Calculated properties

r2SCAN+rVV10 shifted to the HSE06 gap predicts that triclinic NpSrLi2Br8 (P-1) has an onset of direct absorption at 1 per μm of 3.10 eV, a calculated onset above band gap of 0.24 eV, an onset of direct absorption at 10 per μm of 4.47 eV, a direct absorption at 589 nm of 0.00 per μm and an efficiency of an ideal solar cell 0.5 μm thick by direct absorption of 3.5 %.
r2SCAN shifted to the HSE06 gap gives CuGa(SO4)2 (C2/m) an onset of direct absorption at 1 per μm of 4.33 eV, a calculated onset above band gap of 0.58 eV, an onset of direct absorption at 10 per μm of 7.32 eV, a direct absorption at 589 nm of 0.00 per μm and an efficiency of an ideal solar cell 0.5 μm thick by direct absorption of 0.0 %.
r2SCAN shifted to the HSE06 gap predicts that tetragonal Nb2AcTlO7 (P4/mmm) has an onset of direct absorption at 1 per μm of 4.37 eV, a calculated onset above band gap of 1.27 eV, an onset of direct absorption at 10 per μm of 5.12 eV, a direct absorption at 589 nm of 0.00 per μm and an efficiency of an ideal solar cell 0.5 μm thick by direct absorption of 0.4 %.
r2SCAN shifted to the HSE06 gap gives triclinic HgBaP2O7 (P-1) an onset of direct absorption at 1 per μm of 4.77 eV, a calculated onset above band gap of 0.79 eV, an onset of direct absorption at 10 per μm of 5.51 eV, a direct absorption at 589 nm of 0.00 per μm and an efficiency of an ideal solar cell 0.5 μm thick by direct absorption of 0.0 %.
r2SCAN+rVV10 shifted to the HSE06 gap gives monoclinic C4H10O6Zn (C2/c) an onset of direct absorption at 1 per μm of 7.17 eV, a calculated onset above band gap of 0.20 eV, an onset of direct absorption at 10 per μm of 7.96 eV, a direct absorption at 589 nm of 0.00 per μm and an efficiency of an ideal solar cell 0.5 μm thick by direct absorption of 0.0 %.
r2SCAN+rVV10 shifted to the HSE06 gap predicts that monoclinic GaSrBrCl2 (P2_1/m) has an onset of direct absorption at 1 per μm of 4.53 eV, a calculated onset above band gap of 0.29 eV, an onset of direct absorption at 10 per μm of 4.86 eV, a direct absorption at 589 nm of 0.00 per μm and an efficiency of an ideal solar cell 0.5 μm thick by direct absorption of 0.0 %.
r2SCAN shifted to the HSE06 gap predicts that orthorhombic NpZnPb2O8 (Cmmm) has an onset of direct absorption at 1 per μm of 3.48 eV, a calculated onset above band gap of 0.78 eV, an onset of direct absorption at 10 per μm of 3.83 eV, a direct absorption at 589 nm of 0.00 per μm and an efficiency of an ideal solar cell 0.5 μm thick by direct absorption of 1.9 %.
r2SCAN+U shifted to the HSE06 gap gives Rb2FeF5 (P4/mmm) an onset of direct absorption at 1 per μm of 5.80 eV, a calculated onset above band gap of 0.92 eV, an onset of direct absorption at 10 per μm of 6.42 eV, a direct absorption at 589 nm of 0.00 per μm and an efficiency of an ideal solar cell 0.5 μm thick by direct absorption of 0.0 %.
r2SCAN+rVV10 shifted to the HSE06 gap gives KGaHfCl6 (P-31c) an onset of direct absorption at 1 per μm of 4.28 eV, a calculated onset above band gap of 0.33 eV, an onset of direct absorption at 10 per μm of 4.48 eV, a direct absorption at 589 nm of 0.00 per μm and an efficiency of an ideal solar cell 0.5 μm thick by direct absorption of 0.0 %.
r2SCAN+rVV10 shifted to the HSE06 gap gives CsBiBe2Br8 (R-3) an onset of direct absorption at 1 per μm of 3.80 eV, a calculated onset above band gap of 0.07 eV, an onset of direct absorption at 10 per μm of 3.81 eV, a direct absorption at 589 nm of 0.00 per μm and an efficiency of an ideal solar cell 0.5 μm thick by direct absorption of 0.3 %.
r2SCAN+rVV10 shifted to the HSE06 gap gives monoclinic C6H7Br2N (P2_1/c) an onset of direct absorption at 1 per μm of 3.67 eV, a calculated onset above band gap of 0.01 eV, an onset of direct absorption at 10 per μm of 3.72 eV, a direct absorption at 589 nm of 0.00 per μm and an efficiency of an ideal solar cell 0.5 μm thick by direct absorption of 0.6 %.
r2SCAN+rVV10 shifted to the HSE06 gap gives AgSb2F12 (P-1) an onset of direct absorption at 1 per μm of 3.07 eV, a calculated onset above band gap of 0.01 eV, an onset of direct absorption at 10 per μm of 4.87 eV, a direct absorption at 589 nm of 0.00 per μm and an efficiency of an ideal solar cell 0.5 μm thick by direct absorption of 1.4 %.